Calculated properties

* Ca₂Pt₃PdAl₄ in P-4m2, no. 115: r2SCAN+SOC density of states within about 0.4 eV of the Fermi energy 0.453 states/eV per atom
* Ni₂As in Fm-3m, no. 225, Fe on the Ni site, 1 in every 16 substituted: DFT (PBEsol) density of states within about 0.4 eV of the Fermi energy 0.769 states/eV per atom, highest spin moment of any atom 1.013 μB
* La2Pd3CuAl4 in P-4m2, Ni substituting for Cu, 1 in 4: BEEF-vdW density of states within about 0.4 eV of the Fermi energy 0.733 states/eV per atom
* Hf₄InN in P2/m, no. 10: DFT (PBEsol) (remark: doubtful: the average over energy may be far from the value at the Fermi level itself, and can even change the other way) density of states within about 0.4 eV of the Fermi energy 0.617 states/eV per atom
* NbFe₂ in Fd-3m, no. 227, neutral vacant Nb site, 24-atom simulation cell: TPSS density of states within about 0.4 eV of the Fermi energy 1.095 states/eV per atom, spin polarization near the Fermi level 1.94 %, total magnetic moment per cell 24.32 μB, highest spin moment of any atom 1.868 μB
* ScHf₅N₆ in C2/m, no. 12: DFT-LDA density of states within about 0.4 eV of the Fermi energy 0.292 states/eV per atom
* Sc₄Rh₂PdZn in R-3m, no. 166, Zr on the Sc site (next to 1 Pd, 4 Rh and 3 Zn), 1 in every 16 substituted: HSE06 hybrid DFT density of states within about 0.4 eV of the Fermi energy 0.459 states/eV per atom
* Y₈C₃Se₄O in R-3m, no. 166, neutral native Se interstitial, 32-atom simulation cell: r2SCAN meta-GGA density of states within about 0.4 eV of the Fermi energy 0.160 states/eV per atom
* VRuRhZn in F-43m, no. 216, Mo on the vanadium site, 1 in every 8 substituted: HSE06 hybrid DFT density of states within about 0.4 eV of the Fermi energy 0.617 states/eV per atom
* TiNbAl6 in P4/mmm: vdW-DF density of states within about 0.4 eV of the Fermi energy 0.570 states/eV per atom
* LaPdAuIn in R3m, Ni substituting for Au, 1 in 8: HSE06 hybrid DFT density of states within about 0.4 eV of the Fermi energy 0.460 states/eV per atom
* Sc₃NiZn₂ in C2/m, no. 12, Pd on the Ni site, 1 in every 4 substituted: DFT (PBEsol) density of states within about 0.4 eV of the Fermi energy 0.753 states/eV per atom
* Mg₆Rh₂Pt in P-3m1, no. 164: r2SCAN+rVV10 density of states within about 0.4 eV of the Fermi energy 0.302 states/eV per atom
* In₃Al₃P₅Sb in P3m1, no. 156: r2SCAN+SOC density of states within about 0.4 eV of the Fermi energy 0.067 states/eV per atom
* Fe2PdMnCo5 in Cm: HSE06 hybrid DFT density of states within about 0.4 eV of the Fermi energy 0.326 states/eV per atom, spin polarization near the Fermi level -36.07 %, highest spin moment of any atom 3.725 μB
* VW3Cr2B4 in C2: DFT (PBEsol) (remark: doubtful: it relaxed to a cell whose proportions differ from the given one's by over 8%) density of states within about 0.4 eV of the Fermi energy 0.570 states/eV per atom
* Y₈As₄P₃S in R-3m, no. 166, Se on the P site, 1 in every 6 substituted: r2SCAN meta-GGA density of states within about 0.4 eV of the Fermi energy 0.190 states/eV per atom
* Ti8Al3 in C2/m, Zn substituting for Al (next to 12 Ti), 1 in 9: r2SCAN+D3(BJ)-ATM density of states within about 0.4 eV of the Fermi energy 0.967 states/eV per atom
* Fe₃Co₃Ga₂ in Pmmm, no. 47: N12 density of states within about 0.4 eV of the Fermi energy 0.828 states/eV per atom, spin polarization near the Fermi level -29.04 %, highest spin moment of any atom 2.586 μB
* Ti₂Nb₄N₃ in Cm, no. 8, Hf on the Nb site (site 3 of 3), 1 in every 12 substituted: HSE06 hybrid DFT density of states within about 0.4 eV of the Fermi energy 0.295 states/eV per atom
* NbWTi₂O₈ in Cmm2, no. 35, neutral vacant O site (site 1 of 4), 24-atom simulation cell: HSE06 hybrid DFT density of states within about 0.4 eV of the Fermi energy 0.089 states/eV per atom
* Ba₂InGa₃Ge₄ in P-4m2, no. 115: SOGGA density of states within about 0.4 eV of the Fermi energy 0.385 states/eV per atom
* FePd₂O₆, Ni on the Pd site in a sheet, 1 in every 8 substituted: r2SCAN+rVV10 (remark: doubtful: the cells may be in different spin or electronic states, so their differences needn't come from the stated change) density of states within about 0.4 eV of the Fermi energy 0.182 states/eV per atom, spin polarization near the Fermi level -99.44 %, total magnetic moment per cell 8 μB, highest spin moment of any atom 1.830 μB
* WV₂O₆ in P4₂/mnm, no. 136, Ta on the vanadium site, 1 in every 8 substituted: DFT-LDA density of states within about 0.4 eV of the Fermi energy 0.551 states/eV per atom, spin polarization near the Fermi level 46.10 %, total magnetic moment per cell 15.29 μB, highest spin moment of any atom 1.787 μB
* Y₂CuAs₂ in P6₃/mmc, no. 194, Lu on the Y site, 1 in every 12 substituted: DFT (PBEsol) density of states within about 0.4 eV of the Fermi energy 0.309 states/eV per atom
* TiNiGe in P4/nmm, Nb substituting for Ti, 1 in 8: r2SCAN meta-GGA density of states within about 0.4 eV of the Fermi energy 0.558 states/eV per atom
* FrCrN₂ in Fd-3m, no. 227: DFT (PBEsol) density of states within about 0.4 eV of the Fermi energy 0.414 states/eV per atom
* CoNiAgAl₃ in I4/mmm, no. 139: mBEEF density of states within about 0.4 eV of the Fermi energy 0.490 states/eV per atom
* Y3IrNi2Al3 in P31m, neutral Al interstitial, 27-atom cell: DFT (PBEsol) density of states within about 0.4 eV of the Fermi energy 0.622 states/eV per atom
* TaNb2WCo8 in P3m1, neutral Nb vacancy (next to 12 Co, 1 Nb and 3 Ta), 36-atom cell: HSE06 hybrid DFT density of states within about 0.4 eV of the Fermi energy 0.538 states/eV per atom, spin polarization near the Fermi level -10.74 %, total magnetic moment per cell 49.26 μB, highest spin moment of any atom 2.134 μB
* MnCo₂Pb in Fm-3m, no. 225: r2SCAN-L density of states within about 0.4 eV of the Fermi energy 0.512 states/eV per atom, spin polarization near the Fermi level 23.25 %, highest spin moment of any atom 3.367 μB
* Sc₂HfZr₄Ti in P4/mmm, no. 123: TASK density of states within about 0.4 eV of the Fermi energy 1.276 states/eV per atom